First-principles data

When V8CuO20 (space group P2/m) is calculated with r2SCAN (remark: the magnetic order is undecided), the magnetization M is 0.03 μ_B/atom.
When GaInCu2S4 (space group I-42m) is calculated with r2SCAN, the magnetization M is 0.00 μ_B/atom.
We ran r2SCAN on CdLiNaGe (space group Pnma) and found that its magnetization M is 0.00 μ_B/atom.
When Cu4(SO4)Te (space group P4/n) is calculated with r²SCAN+rVV10, the magnetization M is 0.00 μ_B/atom.
We ran r²SCAN+U on Sr2BiFeO6 (space group P21/c) and found that its magnetization M is 0.00 μ_B/atom.
When Sn3Hf5Ba (space group P-6m2) is calculated with r2SCAN (remark: the magnetic order is undecided), the magnetization M is 0.22 μ_B/atom.
When ThCr2Si2-type Cu2BaS2 is calculated with r²SCAN+rVV10, the magnetization M is 0.00 μ_B/atom.
We ran r2SCAN on VScO3 (space group R-3) (remark: the magnetic order is undecided) and found that its magnetization M is 0.00 μ_B/atom.